DFT results

Si₂V [P6₂22], free-standing (0001) slab, 1.9 nm thick,, 9-atomic-layer-thick film by PBEsol on rescaled r²SCAN geometries → electronic density of states at the Fermi energy, N(EF) 0.692 states/(eV atom)